intermetallic HfPd6Zn in P4/mmm, -0.75% (001) biaxial strain by DFT-r2SCAN -> strain normal to the (001) plane 1.128 %